r²SCAN+D3(BJ)-ATM gives AgCuHgSiSe4 (I-4) a volume of 23.8 Å³/atom. DFT (r2SCAN) predicts that MgZn3O4 (I-42m) (-0.5% uniaxial strain along [100]) has a volume of 11.8 Å³/atom. DFT-PBEsol predicts that cubic VFeSb (P = 2.5 GPa) has a volume of 15.4 Å³/atom. vdW-DF3-opt2 gives tetragonal CaHfGa (P4/nmm) a volume of 24.4 Å³/atom.